Simulation summary

Cu1 Nb2 O6 (P-1), (100)-oriented surface, thickness t = 14.6 Å | PBEsol+U (remark: not the ground state) | calculated band-gap energy: 1.52 eV; vs experiment: bulk Cu1 Nb2 O6 (phase not stated): band gap 1.9 eV
wurtz-stannite Cu2ZnSiS4, Ga replacing Cu, substitution level 1/8 | DFT (r2SCAN) | substitutional energy: 1.69 eV
cubic perovskite BaMoO3 (Pm-3m), Ca replacing Mo, substitution level 1/8 | r²SCAN+D3(BJ) | DOS near EF (about ±0.4 eV): 0.341 states/eV per atom
Mg1 Pd6 Zn5 (Cmmm), neutral antisite Mg on the Zn sublattice (site 3 of 3), 36-site supercell | hybrid DFT (HSE06) | DOS near EF (about ±0.4 eV): 0.196 states/eV per atom